Calculated properties

Q: What does HISS give for the ScCo$_{6}$Ge$_{6}$(10$\bar{1}$1) surface (P6/mmm, No. 191) (t$_{film}$ = 7.5 Å) (remark: doubtful: it includes the strain energy of another functional's geometry)?
A: The surface energy is 2.04 J/m².

Q: What does PBEsol give for Y$_{3}$Te$_{2}$S$_{2}$ (P$\bar{1}$, No. 2) (remark: doubtful: it relaxed to a cell whose proportions differ from the given one's by over 8%)?
A: The density of states within about 0.4 eV of the Fermi level is 0.253 states/eV per atom.

Q: What does HSE06 give for $\mathrm{V_{Mo}}^{0}$ in MoRh$_{2}$ (Cmcm, No. 63) (simulation box of 36 atoms)?
A: The density of states within about 0.4 eV of the Fermi level is 0.659 states/eV per atom.

Task: estimate the MACE-MPA-0 (machine-learned potential) result for La2Hf2O5Se2 (I4/mmm).
Answer: shear modulus (Hill average) 49.27 GPa, Young's modulus (Hill average) 126.7 GPa, elastic constant C11 197.1 GPa, elastic constant C12 72.31 GPa, elastic constant C13 60.68 GPa and elastic constant C33 128.5 GPa

Task: estimate the MACE-MPA-0+D3(BJ) (machine-learned potential) result for LaAuO (P4/nmm, No. 129).
Answer: formation energy -2.36 eV per atom

Q: What does PBEsol give for the Co$_{2}$Pd(10$\bar{1}$0) surface (P$\bar{6}$2m, No. 189) (t$_{film}$ = 3.9 Å)?
A: The mean distance to the nearest neighbour is 2.372 Å, the distance between the film's outermost nuclei is 2.674 Å and the shortest distance between two atoms is 2.165 Å.

Q: What does HSE06 give for $\mathrm{O_{S}}$ in Na$_{2}$BeS$_{2}$ (C2/c, No. 15) (on 1 of 12 sublattice sites)?
A: The lattice constant a is 8.126 Å, the lattice constant b is 11.02 Å, the lattice constant c is 5.419 Å, the mean distance from the doped site to its 2 nearest neighbours is 1.562 Å and the change in volume per atom is -1.996 %.

As measured, WTe2 (1T', 6-layer polytype) has a band gap of 0.06 eV (quantum spin Hall monolayer on bilayer graphene/6H-SiC, scanning tunneling spectroscopy).
Q: What does r2SCAN give for a 2D sheet of 2H-WTe$_{2}$ (thickness of 2 layers)?
A: The calculated band gap is 1.12 eV.

Q: What does r2SCAN give for the Zn$_{2}$CdS$_{3}$(110) surface (Cmc2$_{1}$, No. 36) (t$_{film}$ = 11.7 Å)?
A: The electron affinity is 3.67 eV.

Task: estimate the PBEsol result for Pd$_{4}$CoNi$_{3}$Ge$_{4}$ (I$\bar{4}$2m, No. 121).
Answer: formation energy -0.48 eV per atom

Task: estimate the PBEsol result for $\mathrm{Se_{O}}$ (site 1 of 3) in ZnSiO$_{3}$ (Ibam, No. 72) (on 1 of 24 sublattice sites).
Answer: calculated widest gap near the Fermi level 3.064 eV and calculated gap between filled and empty levels 3.064 eV

Q: What does PET-OMat-S (machine-learned potential) give for IrCoPtAl (P4mm, No. 99)?
A: The volume is 13.7 Å³ per atom.

Q: What does PBEsol give for Sc$_{3}$TiIr$_{4}$ (P4/mmm, No. 123) (remark: without LO-TO splitting)?
A: The highest zone-center phonon frequency is 342 cm⁻¹.

Q: What does HSE12s give for NaLi$_{2}$Rh$_{3}$S$_{6}$ (R$\bar{3}$, No. 148)?
A: The hole mass (harmonic mean over directions) is 1.683 m_e, the shear modulus (Hill average) is 41.30 GPa, the Young's modulus (Hill average) is 105.3 GPa, the highest zone-centre vibration of the computed cell is 367.1 cm⁻¹, the energy of mixing from LiRhS2 and NaRhS2 in the P-3m1 structure is 14.54 meV/atom and the Poisson's ratio (Hill average) is 0.275.

Q: What does PBEsol give for the VNbO$_{4}$(001) surface (P2/c, No. 13) (t$_{film}$ = 7.5 Å)?
A: The density of states within about 0.2 eV of the Fermi level is 0.326 states/eV per atom, the spin polarisation near the Fermi level is 95.96 % and the largest spin moment on one atom is 1.508 μB.

Task: estimate the HSE06 result for $\mathrm{Si_{As}}$ (5-fold site) in Sr$_{2}$Pd$_{4}$PAs$_{3}$ (P$\bar{4}$m2, No. 115) (on 1 of 12 sublattice sites).
Answer: density of states within about 0.4 eV of the Fermi level 0.371 states/eV per atom